diaspore-type HGaO2 (010), d_slab = 4.5 Å / HSE12 / calculated VBM–CBM gap: 5.18 eV [experiment: HGaO2 (α, orthorhombic, Pnma): optical gap 5.27 eV (direct allowed, sol-gel film on quartz annealed at 300 C, UV-VIS absorption)]
Sc4Ag2InAl (10-10) (space group R-3m, #166), d_slab = 7.0 Å / EV93 / average DOS within approximately ±0.2 eV of the Fermi level: 1.028 states/eV per atom
K2CdGeSe4 (100) (space group I-4, #82), d_slab = 3.8 Å / HISS / E_vac − E_CBM: 3.24 eV
SrPd2SnAs (space group Cmme, #67), silicon replacing arsenic, 1 of 6 replaced / AM05 / average DOS within approximately ±0.4 eV of the Fermi level: 0.488 states/eV per atom